Calculated properties

crystal, symmetry, functional, E_form [eV atom⁻¹]
CuFeNbO6, P222, r2SCAN+U, -1.68